Crystal	Case	Functional	Remark	Energy referenced to the wurtzite polymorph [meV per formula unit]
Lu-doped zinc-blende Al0.67Sc0.33N (16.7% of cations replaced)	relaxed lattice parameters and positions (zero stress), one Al24Sc16Lu8N48 SQS, no configurational averaging	PBEsol	not checked against measurements	146.5
La-doped zinc-blende AlN (25% of cations replaced)	relaxed lattice parameters and positions (zero stress), one Al36La12N48 SQS, no configurational averaging	r2SCAN+rVV10	not checked against measurements	101.2
h-BN-like Al0.75Sc0.25N with 12.5% In substitution on the cation sublattice, layers constrained to be planar	relaxed lattice parameters and positions (zero stress), one Al30Sc12In6N48 SQS, no configurational averaging	r2SCAN+rVV10	not checked against measurements	155.4
In-doped zinc-blende Al0.67Sc0.33N (8.33% of cations replaced)	relaxed lattice parameters and positions (zero stress), one Al28Sc16In4N48 SQS, no configurational averaging	HSE06 on r2SCAN+rVV10 geometries	not checked against measurements	98.0